Calculated properties

formula, symmetry, case, theory, remark, result
hydroxylated anatase TiO2(001) surface (4.7 terminal OH/nm²), -, "C atom (in C4H12N, which has no bond to the surface; bonded to 3 H and C) of reacted BuNH2 (turned into C4H12N (with H from the slab, with no bond to the surface)), adsorbed at a surface density of 0.78 × 10¹⁴ per cm²", r2SCAN ΔSCF on r2SCAN+rVV10 geometries, the real surface's full reconstruction is left out; other products may be lower, "core-level C 1s binding energy (from the vacuum level of the adsorbate-free surface, calibrated to one measured line) 290.36 eV"
bare W(110), -, "C atom (bonded to 3 F and C; C-F 1.33 to 1.39 Å, C-C 1.50 Å) of intact adsorbed hexafluoroacetylacetone (enol), coverage 0.88 per nm²", r2SCAN on r2SCAN+rVV10 geometries, -, "Bader charge of C (ground state) 1.78 e; Bader charge of C (with the core hole, counting its charge) 0.78 e; adsorbate's gain of Bader electrons with the core hole (which overstates the charge transfer) 0.72"
diamond cubic Si, Fd-3m, "I on Si's site, charge +1", PBEsol (partly with r2SCAN force constants) + T-matrix, "not checked against measurements; rough, as its electronic state depends on the k-points", resonant phonon-scattering frequency 1.9 THz
alpha-cristobalite SiO2 (101) surface carrying 4.9 × 10¹⁴ single silanols/cm², -, "band of the antisymmetric C-H stretch of CH2 bonded to two C (one mode per cell) at the reacting site after the step O-H* + Ru(EtCp)(dmpd) → O-Ru(EtCp)* + Hdmpd (dmpd = 2,4-dimethylpentadienyl), cell area 1.6 nm²", PBEsol, such values missed their lab check in r2SCAN+rVV10; the product may have lower forms, harmonic wavenumber 2964 cm-1